DFT results

| crystal | system | functional | Wiberg bond index of the Ti–O bond to the leaving group | charge of the central Ti in Knizia's intrinsic atomic orbital scheme [e] | IAO charge q(O) of the leaving atom [e] |
|---|---|---|---|---|---|
| transition state in the aqueous cleavage of the Ti-O bond of TiF3-OSi(OH)3 (a cluster model of a silicate of Ti) by acid hydrolysis with H3O⁺ | 3 further explicit waters, etchant at 1 mol/L, hydrolysis; at this point: Ti-O breaks | ωB97M-V/SMD//B3LYP-D4 | 0.05 | 1.68 | -0.89 |